r2SCAN run on SiO2 on Si0.75Ge0.25(110) strained to Si, Si dangling bond (backed by three Si, a centre of the Pb family) near the interface, 0.7 Å into the Si0.75Ge0.25 from interface 2, total charge 0, reaction: Si• + HF → Si-F + H (remark: one path at one site in one model; the released atom ends up bonded, not free; only H's modes are counted; not checked against measurements) finished: vibrational zero-point term in the forward activation barrier for ¹H = -0.209 eV, zero-point vibrational energy (ZPVE) correction to the forward barrier height, deuterium case = -0.148 eV, zero-point energy correction to the reverse barrier for hydrogen = -0.079 eV, ZPE(transition state) − ZPE(final state) for deuterium = -0.056 eV, ΔZPE of reaction for H = -0.131 eV, ΔZPE of reaction for D = -0.092 eV
r2SCAN run on threefold-coordinated Ga atom with one dangling bond and three As neighbours, near the interface between HfO2 and GaAs(110), 1.0 Å into the GaAs from interface 1, the upper (110) face of GaAs against HfO2, total charge 0, reaction: Ga• + HF → Ga-F + H (remark: one path at one site in one model; the released atom ends up bonded, not free; an end point may not be fully relaxed; more than one step, with one saddle converged; the path dips below its start; only H's modes are counted; not checked against measurements) finished: vibrational zero-point term in the forward activation barrier for ¹H = -0.130 eV, zero-point vibrational energy (ZPVE) correction to the forward barrier height, deuterium case = -0.092 eV, zero-point energy correction to the reverse barrier for hydrogen = -0.061 eV, ZPE(transition state) − ZPE(final state) for deuterium = -0.043 eV, ΔZPE of reaction for H = -0.068 eV, ΔZPE of reaction for D = -0.048 eV
r2SCAN run on Si dangling bond back-bonded to two Si and one O near the HfO2/Si(001) interface, 0.6 Å into the Si from interface 2, the lower (001) face of Si against HfO2, total charge 0, reaction: among the atoms of Si-F + H2O, a step that breaks Si-F, Hf-O, O-Hf, Hf-O and O-H and forms Si-O, O-Hf, O-H, Hf-F and Hf-O (remark: one path at one site in one model; a more direct path may be much lower; an end point may not be fully relaxed; the products have a lower arrangement; only H's modes are counted; not checked against measurements) finished: vibrational zero-point term in the forward activation barrier for ¹H = -0.026 eV, zero-point vibrational energy (ZPVE) correction to the forward barrier height, deuterium case = -0.018 eV, zero-point energy correction to the reverse barrier for hydrogen = 0.015 eV, ZPE(transition state) − ZPE(final state) for deuterium = 0.010 eV, ΔZPE of reaction for H = -0.041 eV, ΔZPE of reaction for D = -0.029 eV
r2SCAN run on Si2N• center near the Si3N4/Si(001) interface, 1.6 Å into the amorphous Si3N4 from interface 2, total charge -1, reaction: N-H → bare N + H in a nearby bond (remark: one path at one site in one model; the bonds that change differ from those named; the products have a lower arrangement; only H's modes are counted, with one too many at the saddle; not checked against measurements) finished: vibrational zero-point term in the forward activation barrier for ¹H = -0.130 eV, zero-point vibrational energy (ZPVE) correction to the forward barrier height, deuterium case = -0.092 eV, zero-point energy correction to the reverse barrier for hydrogen = -0.014 eV, ZPE(transition state) − ZPE(final state) for deuterium = -0.010 eV, ΔZPE of reaction for H = -0.116 eV, ΔZPE of reaction for D = -0.082 eV